Calculated properties

Au3InAl (0 0 1) (P21/m), slab thickness = 16.1 Å; LDA; DOS within ~0.2 eV of E_F 0.301 states/eV per atom
BaRh2In (11-20) (R-3m), slab thickness = 6.9 Å; r²SCAN; DOS within ~0.2 eV of E_F 0.575 states/eV per atom
Ta3C2 (11-20) (R-3m), slab thickness = 7.8 Å; HSE; DOS within ~0.2 eV of E_F 0.495 states/eV per atom
TiNbCN (1 0 0) (C2/m), slab thickness = 8.7 Å; HSE; DOS within ~0.2 eV of E_F 0.310 states/eV per atom
blue gold (AuIn2), (3 1 1) face, slab thickness = 11.8 Å; GGA-PBEsol; DOS within ~0.2 eV of E_F 0.454 states/eV per atom
Co4Pd (10-11) (P-3m1), slab thickness = 8.8 Å; GGA-PBEsol; DOS within ~0.2 eV of E_F 1.045 states/eV per atom; spin polarization near the Fermi level -70.65 %; largest local spin magnetic moment μ_spin 1.925 μ_B
Nb3MoRu2 (1 1 0) (P4/mmm), slab thickness = 4.5 Å; GGA-PBEsol (remark: doubtful); DOS within ~0.2 eV of E_F 0.963 states/eV per atom
MgLu2Ge2 (P4/mbm); r²SCAN; DOS within ~0.2 eV of E_F 0.228 states/eV per atom
NbCo2Cu (Fm-3m); HSE; DOS within ~0.2 eV of E_F 0.166 states/eV per atom; average Fermi velocity 3.957 10⁵ m/s
TiNi2Cu (1 0 0) (Pmmn), slab thickness = 4.2 Å; optPBE-vdW; DOS within ~0.2 eV of E_F 0.720 states/eV per atom
Rh2In2Sn (P4/mbm), (100) surface, 7.1 Å film; rev-vdW-DF2; DOS within ~0.2 eV of E_F 0.686 states/eV per atom
Ni2AuCu8 (0 0 1) (C2/m), slab thickness = 5.5 Å; r²SCAN; DOS within ~0.2 eV of E_F 0.488 states/eV per atom
Fe3Co2Ni7 (0 0 1) (C2), slab thickness = 6.0 Å; GGA-PBEsol; DOS within ~0.2 eV of E_F 1.104 states/eV per atom; largest local spin magnetic moment μ_spin 2.860 μ_B
Co6Al5Ge (0 1 0) (Cmmm), slab thickness = 12.0 Å; r²SCAN; DOS within ~0.2 eV of E_F 0.345 states/eV per atom; spin polarization near the Fermi level 2.39 %; largest local spin magnetic moment μ_spin 1.128 μ_B
FeCo2Pt3Ni2 (1 1 0) (P4mm), slab thickness = 5.7 Å; GGA-PBEsol; DOS within ~0.2 eV of E_F 1.466 states/eV per atom; spin polarization near the Fermi level -48.98 %; largest local spin magnetic moment μ_spin 3.008 μ_B
MnFe3Co (Imm2), (010) surface, 5.2 Å film; GGA-PBEsol; DOS within ~0.2 eV of E_F 1.228 states/eV per atom; spin polarization near the Fermi level -12.23 %; largest local spin magnetic moment μ_spin 2.865 μ_B
Sc3Pt2, slab cut parallel to the (10-10) plane, thickness ~12 Å, Ni replacing the outermost Pt atoms; LDA; DOS within ~0.2 eV of E_F 0.943 states/eV per atom
IrPtGe4, slab cut parallel to the (110) plane, thickness ~8 Å, Pd replacing the outermost Ir atoms; r²SCAN; DOS within ~0.2 eV of E_F 0.370 states/eV per atom
Fe3Ir8 (C2/m), (100) surface, 4.1 Å film; HISS; DOS within ~0.2 eV of E_F 0.423 states/eV per atom; spin polarization near the Fermi level -21.16 %; largest local spin magnetic moment μ_spin 3.642 μ_B
Ga2Al3 (R-3m); vdW-DF-C09; DOS within ~0.2 eV of E_F 0.381 states/eV per atom
TiIrAu (1 0 0) (C2/m), slab thickness = 8.7 Å; GGA-PBEsol; DOS within ~0.2 eV of E_F 0.877 states/eV per atom
Cu3Si (0001) (P63/mmc), slab thickness = 10.2 Å; LDA; DOS within ~0.2 eV of E_F 0.370 states/eV per atom
Au2Sb (P63/mmc), (0001) surface, 4.3 Å film; r²SCAN (remark: doubtful); DOS within ~0.2 eV of E_F 0.615 states/eV per atom
MgTi2C (10-10) (P63/mmc), slab thickness = 13.3 Å; AM05; DOS within ~0.2 eV of E_F 0.769 states/eV per atom
Zr4NbN4 (I4/m); BLYP; DOS within ~0.2 eV of E_F 0.363 states/eV per atom
RhAl3 (P63/mmc), (0001) surface, 7.7 Å film; OFR2; DOS within ~0.2 eV of E_F 0.599 states/eV per atom
CaMg3 (P63/mmc); HISS; DOS within ~0.2 eV of E_F 0.465 states/eV per atom
VNi2Al3 (1 1 0) (P4/mmm), slab thickness = 5.9 Å; GGA-PBEsol (remark: doubtful); DOS within ~0.2 eV of E_F 0.576 states/eV per atom; spin polarization near the Fermi level 9.37 %; largest local spin magnetic moment μ_spin 1.400 μ_B
Y2ScAg (1 1 0) (P4/mmm), slab thickness = 4.9 Å; HISS; DOS within ~0.2 eV of E_F 0.788 states/eV per atom
SrAg3Ga (I4mm); r²SCAN; DOS within ~0.2 eV of E_F 0.446 states/eV per atom
Cu11Al (P-62m), (10-10) surface, 11.4 Å film; HSEsol (remark: doubtful); DOS within ~0.2 eV of E_F 0.262 states/eV per atom
Mg8Ag6Sn, slab cut parallel to the (10-11) plane, about 13 Å thick, orientation given in the ordered crystal's axes, with lithium in place of the outermost silver; HSE; DOS within ~0.2 eV of E_F 0.344 states/eV per atom